crystal & symmetry & system & functional & n-type Seebeck coefficient S (10¹⁹ cm⁻³, 900 K, CRTA) [μV K⁻¹] & conductivity mass of electrons (n = 10¹⁹ cm⁻³, T = 900 K) [m_0] & electron Fermi-surface complexity factor (carrier density 10¹⁹ cm⁻³, T = 900 K) & doping-optimized n-type power factor at 900 K for a 10 fs scattering time [μW/(cm K²)] & maximum n-type power factor along the best axis at 900 K (τ = 10 fs) [μW/(cm K²)] & best-to-worst-axis S²σ ratio at 900 K, at the electron concentration that maximises the best-axis S²σ \\
\hline
Sn$_3$As$_4$ & P$\bar{4}$3m, cubic & temperature: 900, bands: hse06, doping: 19 & Boltzmann transport at a constant relaxation time (r²SCAN's bands fitted to HSE06's, with spin-orbit coupling) & -413 & 0.33 & 3.9 & 64.9 & 64.9 & 1.0 \\
LiTlS & P4/nmm, tetragonal & temperature: 900, bands: hse06, doping: 19 & Boltzmann transport at a constant relaxation time (r²SCAN's bands fitted to HSE06's, with spin-orbit coupling) & -433 & 0.37 & 4.2 & 52.2 & 55.6 & 1.2 \\